Within PBEsol+SOC, the (100) surface of NpPd2Ge2 (I4/mmm) (4.1 Å film) is found to have a mean density of states in a window of roughly ±0.2 eV centred on E<sub>F</sub> of 1.525 states/eV per atom, a largest on-site spin moment of 3.556 Bohr magnetons and a magnitude of the largest atomic orbital magnetic moment of 4.049 Bohr magnetons. Within r2SCAN, the (010) surface of CaRhBi (Pnma) (9.3 Å film) is found to have an electron work function of 3.59 eV. ordered AgTe<sub>0.5</sub>S<sub>1.5</sub> (Cc, no. 9) was studied in HSE06, where its calculated bandgap equals 2.50 eV. The (11-20) face of In<sub>4</sub>AlN<sub>3</sub>P<sub>2</sub> (R3m, no. 160) (t<sub>film</sub> = 5.5 Å) was studied in r2SCAN, where its mean nearest-neighbour distance equals 2.152 angstrom, its z<sub>max</sub> − z<sub>min</sub> of the slab's atomic positions equals 4.825 angstrom and its closest atom–atom distance equals 1.807 angstrom. Within HSE06, Ga<sub>3</sub>BN<sub>2</sub>P<sub>2</sub> (P3m1, no. 156) is found to have a mean density of states in a window of roughly ±0.4 eV centred on E<sub>F</sub> of 0.033 states/eV per atom. The (110) surface of Ni2P2O7 (C2/m) (5.0 Å film) was studied in PBEsol+SOC (remark: not the ground state; doubtful: it includes the strain energy of another functional's geometry), where its surface energy γ equals 0.60 J/m^2. Within r2SCAN, a film, in (010) orientation, of CaMg<sub>2</sub>Cu<sub>2</sub> (around 9 Å in thickness, indices relative to the ordered structure's axes, outermost Mg exchanged for Cd) is found to have a calculated bandgap of 0.00 eV. Within r2SCAN, the (100) face of Mo<sub>2</sub>RuNi (I4/mmm, no. 139) (t<sub>film</sub> = 3.8 Å) is found to have a calculated bandgap of 0.00 eV. Within r2SCAN, Ba incorporated on the Cs sublattice in Cs<sub>2</sub>NaFeBr<sub>6</sub> (I4/mmm, no. 139) (substituted fraction x = 1/6) (remark: not the ground state; doubtful: the cell's symmetry or starting geometry may have kept it from a lower structure) is found to have a calculated largest spacing between adjacent energy levels near the Fermi level of 1.017 eV and a calculated gap between the highest occupied and lowest unoccupied levels of 0.000 eV. Within r2SCAN, the (110) face of RhPt<sub>3</sub> (P4/mmm, no. 123) (t<sub>film</sub> = 5.8 Å) is found to have a mean density of states in a window of roughly ±0.2 eV centred on E<sub>F</sub> of 1.720 states/eV per atom. The (010) face of In<sub>3</sub>Ga<sub>2</sub>PAs<sub>4</sub> (Cm, no. 8) (t<sub>film</sub> = 6.2 Å) was studied in optPBE-vdW, where its calculated direct band gap equals 0.830 eV. The (110) face of ZrAu<sub>2</sub> (I4/mmm, no. 139) (t<sub>film</sub> = 10.0 Å) was studied in PBEsol, where its mean density of states in a window of roughly ±0.2 eV centred on E<sub>F</sub> equals 0.483 states/eV per atom. Within SG4, In incorporated on the Ag sublattice (site 3 of 3) in Ag<sub>2</sub>Cu (C2/m, no. 12) (substituted fraction x = 1/24) (remark: doubtful: it includes the strain energy of another functional's geometry) is found to have a substitutional energy of -0.38 eV. Ru substituting for Fe (next to 6 Fe, 5 Mn and 3 Ni) in Mn3Fe3Ni (R3m) (1 in 12) was studied in r2SCAN-L, where its mean density of states in a window of roughly ±0.4 eV centred on E<sub>F</sub> equals 1.141 states/eV per atom, its spin polarization near the Fermi level equals 10.69 %, its M<sub>tot</sub> per cell equals 47.87 Bohr magnetons and its largest on-site spin moment equals 2.516 Bohr magnetons. Within AM05, an atomically thin sheet of Zn<sub>2</sub>In<sub>2</sub>S<sub>5</sub> is found to have a calculated gap between the highest occupied and lowest unoccupied levels of 0.000 eV. The (110) surface of ScZrZn2 (Fm-3m) (4.7 Å film) was studied in HSE06 (remark: doubtful), where its mean density of states in a window of roughly ±0.2 eV centred on E<sub>F</sub> equals 0.716 states/eV per atom. The (110) face of Tl<sub>2</sub>Cu<sub>2</sub>GeTe<sub>4</sub> (Fmm2, no. 42) (t<sub>film</sub> = 8.3 Å) was studied in HISS, where its calculated direct band gap equals 1.758 eV. A neutral Sn vacancy (site 2 of 5) in Sn5Ge9Si2 (Cm) (48-atom cell) was studied in HSE06, where its mean density of states in a window of roughly ±0.4 eV centred on E<sub>F</sub> equals 0.136 states/eV per atom. Within BLYP, the (010) face of AuGaTe<sub>3</sub> (P-1, no. 2) (t<sub>film</sub> = 12.8 Å) (remark: doubtful: the gap is so narrow that the bands may be crossed or inverted) is found to have a calculated bandgap of 0.06 eV. Within r2SCAN, a neutral Cu-on-Al antisite in Y3Cu2Al (P4/mmm) (24-atom cell, from the pure elements) is found to have a defect formation energy of 0.69 eV. Within r2SCAN+SOC, Pt2ZnAu (C2/c) is found to have a volume per atom of 15.4 Å³/atom. Within r2SCAN, the (100) face of CdHg<sub>4</sub>S<sub>2</sub>Se<sub>3</sub> (I-4m2, no. 119) (t<sub>film</sub> = 4.3 Å) is found to have a calculated direct band gap of 1.467 eV. Within HISS, Au incorporated on the Ag sublattice (14-fold site) in Ag<sub>4</sub>Zn<sub>3</sub> (P6/mmm, no. 191) (dopant: Au, 6.25%) (remark: doubtful: the cells may differ in a second way, such as a distortion that only some of them made, so their differences needn't come from the stated change) is found to have a mean density of states in a window of roughly ±0.4 eV centred on E<sub>F</sub> of 0.277 states/eV per atom. Cu<sub>10</sub>Sn<sub>5</sub>Te<sub>13</sub>I<sub>2</sub> (Cm, no. 8) (pair arrangement: intermediate) was studied in LDA (remark: doubtful: it includes the strain energy of another functional's geometry), where its E(pair) − E(isolated defects) equals -0.516 eV. The (11-20) face of CsO<sub>3</sub>Br (R3m, no. 160) (t<sub>film</sub> = 9.7 Å) was studied in r2SCAN, where its surface energy γ equals 0.21 J/m^2. Within PBEsol, a neutral O vacancy defect (site 3 of 4) in LiFeSiO<sub>4</sub> (Pc, no. 7) (supercell of 28 atoms) is found to have a M<sub>tot</sub> per cell of 18 Bohr magnetons and a largest on-site spin moment of 3.630 Bohr magnetons. The (10-10) face of Mg<sub>6</sub>RhAg<sub>2</sub> (P-3m1, no. 164) (t<sub>film</sub> = 8.0 Å) was studied in PBEsol, where its surface energy γ equals 0.99 J/m^2. RbTlIn<sub>2</sub>ICl<sub>3</sub> (Pm, no. 6) was studied in HSE06, where its CBM effective mass equals 0.51 m_0. Within r2SCAN, the (100) face of KCO<sub>2</sub>H (Cmcm, no. 63) (t<sub>film</sub> = 5.8 Å) is found to have a VBM depth below vacuum of 7.20 eV. A neutral Bi vacancy defect in Sc<sub>2</sub>Cu<sub>2</sub>Bi (P4/mbm, no. 127) (vs. pure elements, 30 atoms/cell) was studied in PBEsol, where its defect formation energy equals 2.68 eV. Re incorporated on the Ge sublattice in Ge<sub>2</sub>N<sub>2</sub>O (Cmc2<sub>1</sub>, no. 36) (dopant: Re, 8.33%) was studied in PBEsol, where its calculated largest spacing between adjacent energy levels near the Fermi level equals 2.065 eV and its calculated gap between the highest occupied and lowest unoccupied levels equals 0.232 eV. Within HISS, Z phase (TaCrN) is found to have a volume per atom of 10.8 Å³/atom.